1. AlN3Sc2 (Immm): DFT-PBEsol (remark: doubtful) lowest optical phonon at the zone centre (negative if imaginary) 148.4 cm⁻¹
2. GaIn3SSe3, freestanding sheet, biaxial strain ε_∥ = +2.4%: DFT (LDA) energy relative to the unstrained cell 8.725 meV/atom, mean in-plane stress, positive in tension 1.776 N/m
3. Al2C3Ta5 (R-3m), (0001) biaxial strain, ε = -1%: DFT-r2SCAN density of states within about 0.2 eV of the Fermi level 0.147 states/eV per atom, energy relative to the unstrained cell 4.176 meV/atom, mean in-plane stress, positive in tension -4.949 GPa
4. MgSe2Zn (R3m): DFT-PBEsol shear modulus (Hill average) 19.94 GPa, Young's modulus (Hill average) 53.41 GPa, elastic constant C11 87.78 GPa, elastic constant C12 40.85 GPa, elastic constant C13 35.93 GPa
5. O8Sn3W (Pmmm), (100) biaxial strain, ε = +1%: DFT-PBEsol lattice constant a 3.149 Å, lattice constant b 6.823 Å, lattice constant c 6.924 Å, density 7.457 g/cm³, mean distance to the nearest neighbour 2.038 Å, shortest distance from W to its first shell of neighbours 1.940 Å
6. beta-silicon carbide: DFT-PBE energy relative to the P3m1 structure 0.39 meV/atom
7. NiPdPtSi6 (Imm2): r²SCAN+rVV10 density of states within about 0.2 eV of the Fermi level 0.269 states/eV per atom
8. GeNi4Si3V4 (Pm): MACE-MPA-0 (machine-learned potential) formation energy -0.52 eV/atom
9. Fe4IrPb7 (Cm): DFT-PBE lattice constant a 11.39 Å, lattice constant b 8.634 Å, lattice constant c 7.122 Å, β of the conventional cell 128.4 °
10. ZrSe2 (zirconium diselenide) (P42/nmc): DFT-r2SCAN (remark: doubtful) mean electronic relative permittivity 14.85, long-wavelength refractive index (mean over directions) 3.853
11. H2O6TeZr (R-3), at 8 GPa: GLLB-SC (remark: doubtful) hole mass (harmonic mean over directions) 1.355 m_e
12. MgZnO2 (Pmn21), on the lattice of CdZnO2: DFT-PBE mean distance to the nearest neighbour 2.092 Å, mean distance from the Mg site to its 4 nearest neighbours 2.101 Å